Simulation summary

1. β-Si3N4 (P63/m), holes: PBEsol on HSE06 bands (remark: The power factor isn't converged with the carriers' mesh of wavevectors) drift mobility at 300 K 130 cm²/(V s), weighted mobility at 300 K 270 cm²/(V s), diffusion coefficient at 300 K 3.4 cm²/s, momentum relaxation time at 300 K 75 fs, acoustic branches share of resistance to nearest 5 percent 5, conductivity mass at 300 K 1.0 m_e
2. cuprostibite (Cu<sub>2</sub>Sb): r2SCAN with spin–orbit coupling (remark: The undoped crystal's own electrons and holes change the coefficient by 10 μV/K or more up to 10²¹ per cm³ at 300 K, up to 10²¹ at 600 K and up to 10²¹ at 900 K, and the second set's often at heavier doping and lower temperature too. Those values hang on the overlap, and on giving electrons and holes the same relaxation time. r2SCAN can close a real gap) undoped conductivity over relaxation time (a, 300 K) 920 ×10¹⁸ per Ω m s, undoped conductivity over relaxation time (a, 600 K) 920 ×10¹⁸ per Ω m s, undoped conductivity over relaxation time (a, 900 K) 920 ×10¹⁸ per Ω m s, undoped conductivity over relaxation time (c, 300 K) 610 ×10¹⁸ per Ω m s, undoped conductivity over relaxation time (c, 600 K) 610 ×10¹⁸ per Ω m s, undoped conductivity over relaxation time (c, 900 K) 610 ×10¹⁸ per Ω m s